Calculated properties

Within detailed balance with unit sticking on r²SCAN+rVV10//rev-vdW-DF2, SiBr2 adsorbed on Si-terminated C49-TiSi2(021) (axes a < c < b) (remark: the same calculation in rev-vdW-DF2 missed its lab check on binding energies; some starts fell apart, so it may be short-lived) is found to have a log₁₀ of the desorption rate coefficient in s⁻¹ at 200 °C of -9.2, a log₁₀ of the desorption rate coefficient in s⁻¹ at 300 °C of -4.6 and a log₁₀ of the desorption rate coefficient in s⁻¹ at 400 °C of -1.5. Sc-substituted rutile TiO₂ (8-f.u. supercell, 2 Sc_Ti, 1 oxygen vacancy) (pseudomorphic (101) film on IrO₂, lowest-energy arrangement identified, space group P1, parent rutile axes, single-domain constant-strain response at 0 K) was studied in r²SCAN+rVV10 with PBEsol's Born charges and ε∞ (remark: this method missed its lab check; undoped rutile TiO2 comes out much too soft), where its large-signal out-of-plane permittivity over ±1 MV/cm equals 41.9, its P_ind normal to the film (E = 1 MV/cm, stiffer sense) equals 3.57 μC/cm² and its volumetric energy storage density (ESD) at 1 MV/cm across the film thickness in the stiffer bias polarity equals 1.77 J/cm³. Within HSE06 (relaxed in HSE06), the F dopant at the O site of amorphous In-Zn-O with cation ratio In:Zn = 1:2 (at an O site with original Zn–O bonds of 1.95 and 1.98 Å and In–O bonds of 2.17 and 2.28 Å, EF at the CBM, referenced to ½F₂ and ½O₂) (remark: a learned potential made the glass; not checked against measurements; one site in one model) is found to have a formation energy in charge state +1 of -1.65 eV and a formation energy in charge state -1 of 0.77 eV. Within DFT (LDA), rutile TiO₂ with 1 Ti replaced by Er and 1 O by F in a supercell of 8 formula units (lowest-energy arrangement identified, zero stress, space group Cm (No. 8), axes of the ideal rutile cell with a ≤ b) (remark: the same calculation in PBEsol on the r2SCAN+rVV10 structure missed its lab check) is found to have an optical relative permittivity parallel to a of 6.35, an optical dielectric constant along the b axis of 6.35 and a high-frequency dielectric constant along c of 7.18. Within transition-state theory on optB88-vdW//r²SCAN+rVV10, the reaction HfCp(NMe2)3 → Hf(C5H5)(NMe2)2* + NMe2* (HfCp(NMe2)3 = (cyclopentadienyl)tris(dimethylamido)hafnium) at a full inhibitor layer of diethyl sulfide (bound by Et2S → C2H5S* + C2H5*; 2.5 per nm²) on bare ruthenium(0001) (1.57 nm² supercell, gas pressure 10 Pa) (remark: not checked against measurements; from a constrained structure, not a true saddle; the inhibitors move aside, over an unknown barrier; with estimated vibrations) is found to have a lg(k/s⁻¹) for the reaction starting from the adsorbed state, 250 °C of -12.4. The step along [1-10] on the (110) surface of MoSi2 (C11b structure, unreconstructed, one layer high, from the vicinal (1 1 -1) surface with terraces 7.8 Å wide, lowest-energy edge termination in PBEsol at midway chemical potentials, whose least coordinated atom is Si with 5 neighbours, with 1 more Si atom per period than the crystal and its terraces would have, for the Si atom with 9 neighbours within 3.13 Å) was studied in DFT-PBEsol, where its outward relaxation perpendicular to the vicinal surface relative to the bulk-terminated position equals 0.20 Å and its average bond length change relative to bulk equals 1.3 %. SiMe3F adsorbed on hydroxylated monoclinic HfO2(-111), with 2.3 terminal OH and 2.3 bridging OH per nm² (coverage 0.76 per nm², reacted: split into SiC3H9 (on O) and F (on Hf), 1 Si-F bond opened) was studied in HSE06-D3//r²SCAN+rVV10 (remark: not checked against measurements; other products may be lower), where its energy change on reactive adsorption of the gas-phase molecule (negative if exothermic) equals -1.57 eV. Within DD-PBE0 on HSE06 geometries, Ti on Hf's site in HfZrO4 (space group Pc) (polar orthorhombic phase, Hf and Zr in alternate (001) planes, charge +1, spin 1/2, about C1 symmetry, nucleus: Ti with 7 O at 1.89 to 2.30 Å, part of the defect, 2.14 Å from the atom with the most spin) (remark: a lower, rearranged state exists) is found to have a Voronoi spin population of the atom of -0.037 electrons. Within optB88-vdW//rev-vdW-DF2, SiCl adsorbed on the Rh(111) surface (remark: the same calculation in rev-vdW-DF2 missed its lab check) is found to have an E_form (ref. SiH₄(g), HCl(g), H₂(g)) of -2.80 eV. Within B2GP-PLYP-D3(BJ)//ωB97X-D3(BJ), electron-attachment-induced dissociation of gaseous CuS into Cu⁻ and a neutral sulfur atom (remark: not checked against measurements) is found to have a 0 K thermochemical limit for the reaction of 1.75 eV. an α-In2Se3-type monolayer of Ga2S3 (at +2% biaxial strain, relaxed from a polar start, fourfold metal below and sixfold above) was studied in DFT-r2SCAN (remark: not checked against measurements), where its a-axis lattice constant equals 3.680 Å, its thickness between the outermost atomic planes equals 5.83 Å, its height of the middle anion above the metals' mean equals 0.331 Å, its out-of-plane dipole moment per unit area P_2D (positive upward) equals -13.36 pC/m, its electrostatic potential difference (top vacuum minus bottom vacuum) equals -1.509 V and its mean in-plane 2D stress (positive if tensile) equals 2.90 N/m. Within transition-state theory on rev-vdW-DF2//r²SCAN+rVV10, the reaction MoO2Cl2 → MoOCl2* + O* at a full inhibitor layer of acetylacetone (enol) (bound by Hacac → C5H7O2* + ½ H2; 3.3 per nm²) on bare molybdenum(110) (1.54 nm² supercell, gas pressure 10 Pa) (remark: not checked against measurements; from a constrained structure, not a true saddle; the adsorbed precursor is ionized, so this holds only at about one per cell; the inhibitors move aside, over an unknown barrier; the product can fall back, so it assumes a further step that takes 1 s; the top may be a constrained point on the way into the layer; with estimated vibrations) is found to have a lg(r_net / s⁻¹) per site, competing pathways excluded, T = 250 °C of -2.9, a lg(r_net / s⁻¹) per site, competing pathways excluded, T = 400 °C of -2.7 and a lg(r_net / s⁻¹) per site, competing pathways excluded, T = 550 °C of -4.5. Within rev-vdW-DF2//r²SCAN+rVV10, the etch step CCl4(g) → CCl3 (on 2 Pd) + Cl (on 3 Pd), where the CCl3 is held only through its Cl, with no bond from its C to the surface (CCl4 breaking its C-Cl bond) on bare Pd(111) (1.05 nm² cell) (remark: not checked against measurements; a barrierless path may exist; a far lower form of the product probably exists; its electronic state is in doubt) is found to have a backward reaction barrier of 0.13 eV. Within transition-state theory on HSE06-D3(BJ)//r²SCAN+rVV10 with a CCSD(T) cluster correction, the etch step H(g) → H (on its neighbour Ge), with none of the surface's bonds parted (the first reaction of H• near the Ge-Ge back bond of (*Ge)3GeCl) on Ge(111) whose top-layer Ge atoms each carry one Cl (1.25 nm^2 surface supercell) (remark: this method missed its lab check on barriers; a lower path may exist; another bond may react more easily; semilocal DFT tends to lower or remove radicals' barriers; the saddle may be that of another motion) is found to have a common logarithm of the reaction frequency per free site in s⁻¹ at 25 °C, gas supplied at 1 Torr of 1.9, a common logarithm of the reaction frequency per free site in s⁻¹ at 250 °C, gas supplied at 1 Torr of 3.3 and a common logarithm of the reaction frequency per free site in s⁻¹ at 600 °C, gas supplied at 1 Torr of 4.1. Within DFT (LDA), Pca2₁ ZrO₂ with 6.25% Ti on the cation sites (Zr₃₀Ti₂O₆₄ SQS (one configuration), (001) film strained biaxially by +3%, collective polarization reversal with role reversal of polar and spacer layers) (remark: not checked against measurements) is found to have a total energy change on polarization reversal with the dopant configuration frozen of 0.0 meV per formula unit and a spontaneous polarisation along c, taken as half the switched charge of 42.4 μC/cm². Li₂PtGa (space group F-43m) was studied in DFT-HSE06 (remark: not checked against measurements), where its ρ₀λ product (constant mean free path approximation) equals 8.50 ×10⁻¹⁶ Ω m². Within optB88-vdW on rev-vdW-DF2 geometries, an ordered monolayer of the thiol C11H24S (R-SH → RS* + ½ H2, R = undecyl) on bare Ag(111) (4.63 molecules per nm², 1 per cell) (remark: not checked against measurements; noisy by about 0.05 eV) is found to have a work function of the unfunctionalized surface of 4.80 eV. Si(100)-(2×1) with one OH and one H on each dimer (OH all on the same side of the row) and adsorbed Si₂H₆ (non-dissociative adsorption, θ = 0.85 nm⁻²) was studied in RPBE-D3//r²SCAN+rVV10 (remark: not checked against measurements; at best metastable, as a reacted form is lower in r2SCAN+rVV10), where its Ead (negative values indicate attraction to the surface) equals -0.27 eV. Within rev-vdW-DF2, Ta(NH)F₂* → Ta(NH)F* + F* on the N-terminated ε-TaN(10-11) surface (remark: an earlier saddle may be higher) is found to have a Ta-F separation at the saddle point for the dissociating bond of 2.99 Å, a transition-state imaginary-mode wavenumber with immobile slab atoms, sign dropped of 123 cm^-1, a total net Bader charge of the adsorbed species in the TS geometry of -0.34 e and a ZPE correction to the forward barrier of -0.02 eV. A C atom (in C3H9Si; bonded to 3 H and Si; one of 3 alike) of the adsorbed product of the step SiMe3(NMe2) → SiMe3* + NMe2* on bare, unpassivated (101) surface of the anatase polymorph of TiO₂ (surface coverage 0.86 nm⁻²) was studied in r²SCAN ΔSCF on r²SCAN+rVV10 geometries (remark: not checked against measurements; the product may have lower forms), where its shift in carbon 1s binding energy from its value for C bonded to 3 H and one Si in N,N-dimethyltrimethylsilylamine vapour equals -0.14 eV, its C 1s XPS binding energy shift due to initial-state effects, relative to C attached to 3 H and Si in N-(trimethylsilyl)dimethylamine (TMSDMA) vapor equals 1.10 eV and its screening part of the carbon 1s core-level shift measured from C with 3 H and one Si as bonded neighbours in SiMe3(NMe2) vapour equals -1.24 eV. Within PBEsol on HSE06 geometries, the point defect Al_Ti in antiferrodistortive strontium titanate (Q = +1, S = 1, ~C1) (remark: some of the distortion may be the host's own) is found to have a total aluminum spin population of -0.01 electrons, a total oxygen spin population of 2.14 electrons, a total strontium spin population of -0.02 electrons and a total titanium spin population of -0.11 electrons. La/Mo co-substituted rutile TiO₂ (2 La and 1 Mo per 8 f.u., each replacing one Ti) (lowest-energy arrangement identified, unstressed, P1, a ≤ b in the ideal rutile setting, single-domain constant-strain response at 0 K) was studied in r²SCAN+rVV10 with PBEsol's Born charges and ε∞ (remark: this method missed its lab check; the rutile cell is partly reconstructed; the cell is polar, so this may be a frozen ferroelectric's response; undoped rutile TiO2 comes out much too soft), where its mean zero-frequency dielectric permittivity ε(0) equals 36.3, its εs along a equals 42.1, its total (electronic + ionic) dielectric constant along b equals 45.5 and its c-axis static dielectric constant equals 21.2. The reaction benzotriazole → C6H5N3* (with its ring open) on bare tungsten(110) (1.13 nm² supercell, gas pressure 10 Pa) was studied in transition-state theory on optB88-vdW//r²SCAN+rVV10 (remark: r2SCAN+rVV10 missed its lab check on sticking probabilities), where its Arrhenius activation energy for reaction from the adsorbed state (250 °C) equals 0.03 eV, its lg(k/s⁻¹) for the reaction starting from the adsorbed state, 250 °C equals 13.0, its log10 kr (reverse reaction, kr in s⁻¹) at 250 °C equals 3.1 and its log10 of the probability of reaction per gas-surface collision at 250 °C equals 0.0. A free-standing 0.79 nm diameter [111] nanowire of TiN (titanium nitride) (space group Fm-3m) (Ti₁₉N₁₉ per period, 38 atoms in total) was studied in RPBE on rescaled r²SCAN geometries (remark: this method missed its lab check on elements' work functions), where its Φ equals 3.23 eV. W at the coincidence interface of Mo(001) with TiN(001) (most stable site, one solute atom per 0.79 nm², matched at 8:9 surface cells, rotated by 45°, TiN strained by -0.7% and -0.7%) was studied in DFT-r2SCAN (remark: an idealized interface, with no sites tried inside the TiN), where its distance between the tungsten solute and its closest molybdenum neighbor equals 2.54 Å, its Bader charge of the W solute equals -0.15 e, its Hirshfeld magnetic moment on the W solute atom equals 0.00 μ_B and its Voronoi cell volume of the W solute equals 15.9 Å^3. gaseous CoF was studied in PBE0-D3(BJ), where its interatomic distance between the central cobalt atom and the fluorine atom of the ligand equals 1.735 Å, its intrinsic atomic orbital partial charge on the central cobalt equals 0.69 e and its Bader charge of the central Co atom equals 0.69 e. Within rev-vdW-DF2//r²SCAN+rVV10, the etch step (*Ge)(*GeH)(*Si)Si(OH) + HF(g) + HF(g) → (*Ge)(*GeH)SiF(OH) + *SiH + HF(g) (HF breaking the Si-Si back bond, with a second HF as the proton's relay) on (100)-oriented Si₀.₅Ge₀.₅ with every surface dimer passivated as Si–OH and Ge–H, on alternate sides of the dimer row (attack on the 2.36 Å bond of Si, initial distances to O, Si, Ge and Ge of 1.66, 2.36, 2.40 and 2.47 Å respectively, 1.22 nm² slab cell) (remark: r2SCAN+rVV10 missed its lab check on barriers; one random arrangement of the alloy) is found to have an E_act (adsorbed reactants → TS) of 1.43 eV, a transition-state energy relative to the separated reactants of 0.05 eV and an E(TS) − E(adsorbed products) of 1.31 eV. Within transition-state theory on r²SCAN+rVV10, the reaction N-Ta(NtBu)(NEt2)2* + NH3 → N-Ta(NtBu)(NH2)(NEt2)* + HNEt2 (co-reactant's ligand exchange; following N-H* + Ta(NtBu)(NEt2)3 → N-Ta(NtBu)(NEt2)2* + HNEt2; the grafted Ta is bonded to one NH of the surface) on β-Si₃N₄(0001) with mixed NH₂ (6.0 per nm²) and NH (6.0 per nm²) termination (periodic surface cell, 1.50 nm²) (remark: this method missed its lab check on barriers) is found to have a log10 of the number of barrier crossings per second per free site from the gas at 1 Torr, 100 °C of -3.5, a log10 of the number of barrier crossings per second per free site from the gas at 1 Torr, 200 °C of -2.3, a log10 of the number of barrier crossings per second per free site from the gas at 1 Torr, 300 °C of -1.5, a log10 of the number of barrier crossings per second per free site from the gas at 1 Torr, 400 °C of -0.9, a lg(k/s⁻¹), adsorbed state → TS, at 100 °C of 1.1 and a lg(k/s⁻¹), adsorbed state → TS, at 200 °C of 3.7. Within r²SCAN-D4//ωB97X-D3(BJ), the gas-phase AlF₃···Al(CH₃)₂Cl adduct formed prior to ligand exchange to AlClF₂ and Al(CH₃)₂F (2S+1 = 1) (remark: not checked against measurements) is found to have a 298 K enthalpy referenced to the isolated reactants of -157.1 kJ mol⁻¹. a single F adatom on Al(111) was studied in transition-state theory on RPBE with r²SCAN+rVV10's prefactor (remark: the same calculation in r2SCAN+rVV10 missed its lab check on barriers), where its Γ_hop per path in the easiest direction at 25 °C equals 3.2e+07 s⁻¹, its Γ_hop per path in the easiest direction at 100 °C equals 3.1e+08 s⁻¹, its Γ_hop per path in the easiest direction at 250 °C equals 4.2e+09 s⁻¹ and its Γ_hop per path in the easiest direction at 400 °C equals 1.8e+10 s⁻¹. the reaction Nb(CH3O)5(g) + 4 SiH3Cl(g) → NbSi2(s) + 2 SiCl2(g) + 5 CO(g) + 27/2 H2(g) was studied in optB88-vdW//rev-vdW-DF2 (remark: this method missed its lab check, putting depositions too far uphill), where its reaction energy from total electronic energies equals 12.16 eV, its Gibbs free energy of reaction at 200 °C and 1 bar partial pressure of each gas equals 0.72 eV, its Gibbs free energy of reaction at 300 °C and 1 bar partial pressure of each gas equals -1.22 eV and its Gibbs free energy of reaction at 400 °C and 1 bar partial pressure of each gas equals -3.18 eV. Within DFT-r2SCAN, H trapped at a vacancy of O in RuO₂ (ruthenium dioxide) (space group P4₂/mnm) (H adjacent to 3 Ru and 1 O) (remark: run without spin, though r2SCAN would give the crystal moments; rough, from a coarse k-mesh) is found to have a relaxation volume ΔV_rel of -1.9 Å^3.